First-principles data

[MACE-MPA-0 (machine-learned potential)] Mg2AlInP2O10 (P2_1) (remark: doubtful: the cell and its end members may not have kept one structure): enthalpy of mixing ΔH_mix from the P21/c end members MgAlPO5 and MgInPO5 = 12.65 meV per atom